DFT results

a free-standing (001) film of 6 cation layers cut from tetragonal (P42/nmc) HfO2, indexed on a 3.6 × 3.6 × 5.2 Å cell, with 1 × (O replaced by 2 F) on each face per 25 Å² cell
functional: one-shot HSE06 on r2SCAN+rVV10 orbitals and geometries
remark: not checked against measurements; the film left that phase as it relaxed, and what it became depends on the search; the k-mesh can miss a band edge
E_vac − E_VBM averaged over both surfaces: 9.07 eV
mean electron affinity of the two faces: 2.80 eV
theoretical bandgap (counting any surface states): 6.27 eV

freestanding Hf0.5Zr0.5O2 membrane with (-111) faces and 5 cation layers, derived from the monoclinic P21/c polymorph, Hf and Zr in alternate planes, with 3 H2O taken up on each face per 44 Å² cell
functional: r2SCAN+rVV10
remark: not checked against measurements; sensitive to the arrangement of H; the k-mesh can miss a band edge
E_vac − E_VBM averaged over both surfaces: 6.16 eV
mean electron affinity of the two faces: 1.81 eV
theoretical bandgap (counting any surface states): 4.36 eV

a free-standing (010) film of 8 cation layers cut from monoclinic (P21/c) ZrO2, bare
functional: HSE06 on r2SCAN+rVV10 geometries
remark: this method missed its lab check; the k-mesh can miss a band edge
bulk-referenced ionization potential (average of the two surfaces): 8.81 eV